Within r²SCAN, Ga8Ru3Y3 (C2/m, no. 12) is found to have a lattice parameter a of 13.17 Å, a unit-cell parameter b of 9.676 Å and a c-axis lattice parameter of 4.166 Å. Within r2SCAN-L, a Sb_Ge center in Cd2SrGe2 (I4/mmm, no. 139) (on 1 of 10 sublattice sites) (remark: doubtful: it includes the strain energy of another functional's geometry) is found to have a substitution energy E_sub of -0.08 eV.